Calculated properties

| Crystal | Symmetry | Case | Theory | Remark | a_iso(¹¹⁹Sn) [MHz] | Anisotropic ¹¹⁹Sn hyperfine coupling constant b (A∥ = a + 2b) [MHz] |
|---|---|---|---|---|---|---|
| rutile SnO₂ | P4₂/mnm, #136 | indium dopant on a tin site, charge +1, spin 1, about C2v symmetry, nucleus: Sn with 6 O at 2.00 to 2.17 Å, 2.17 Å from the atom with the most spin, mean of 2 alike | r2SCAN on HSE06 geometries | the isotropic part lacks core polarization | 68.0 | 2.17 |